With r²SCAN+rVV10, we obtain for the silver neptunium chloride AgNpCl$_{6}$ (C2/m, #12) a formation energy per atom of -1.57 eV per atom.